crystal & symmetry & system & functional & remark & result & expt. \\
\hline
YInN2 & P4/mmm & (110) facet, 9.6 Å film & DFT (PBE) & - & mean distance to the nearest neighbour 2.338 Å; distance between the film's outermost nuclei 7.227 Å; shortest distance between two atoms 2.303 Å & - \\
GeBi2Te4 & R-3m & - & rev-vdW-DF2 & - & energy of formation -0.2 eV per atom & formation enthalpy = -114 kJ/mol, or -0.169 eV/atom \\
HZO (HfZrO4) & P2_1/m & - & DFT-LDA & - & energy of formation -3.9 eV per atom & - \\
TiPdSi2 & Pmn2_1 & (100) facet, 3.9 Å film & r2SCAN meta-GGA & doubtful: it includes the strain energy of another functional's geometry & surface energy 1.3 J/m² & - \\